{"compound": "clean NiSi(010) slab (Miller indices referred to the Pnma cell with b shortest)", "system": "S atom (bonded to 2 O, and to Ni of the surface) of intact adsorbed SO2, coverage = 0.89/nm2", "method": "r²SCAN+rVV10", "remark": "the thin slab distorts; the surface is metastable, as it has a lower form", "S-O bond length (min) [Å]": 1.62, "longest S–O bond [Å]": 1.63, "S–Ni(surf) bond length [Å]": 2.30, "z − z(top heavy atom of the adsorbate-free surface) [Å]": 1.8}